Calculated properties

* Ti2Ru (space group P4/mmm): PBEsol N(E) within ~0.4 eV of EF 0.828 states/eV per atom
* AuCu2InSn4 (space group P-3m1), point defect Pd_Cu, site fraction 1/8: PBEsol N(E) within ~0.4 eV of EF 0.420 states/eV per atom
* MoSn5 (space group I4/mcm): HSE06 N(E) within ~0.4 eV of EF 0.184 states/eV per atom
* YPtPdIn (space group P63mc): PBEsol N(E) within ~0.4 eV of EF 0.532 states/eV per atom
* TiBi4 (space group C2/c), point defect Sc_Ti, site fraction 1/6: PBEsol N(E) within ~0.4 eV of EF 0.708 states/eV per atom
* A15 Nb3Sn: LDA N(E) within ~0.4 eV of EF 1.202 states/eV per atom
* orthorhombic TiNiSi: LDA N(E) within ~0.4 eV of EF 0.554 states/eV per atom
* LaYIn6 (space group P4/mmm), point defect K_La, site fraction 1/4: r²SCAN+SOC N(E) within ~0.4 eV of EF 0.449 states/eV per atom